bare MgO(100) surface, surface Mg atom (bonded to 3 O, and to F of the adsorbate; 0.6 Å above the adsorbate-free surface's top heavy atom) beside reacted XeF2 (split into Xe (with no bond to the surface) and 2 × F (on Mg)), adsorbate coverage of 0.71 per nm² | r2SCAN on r2SCAN+rVV10 geometries (remark: other products may be lower) | Bader charge on Mg in the ground state 1.69 e | net Bader charge of the core-ionized magnesium atom, core-hole charge included 2.27 e